Calculated properties

DFT (LDA) run on ordered GaP0.5Sb0.5 (space group P3m1) finished: ΔHf = -0.20 eV per atom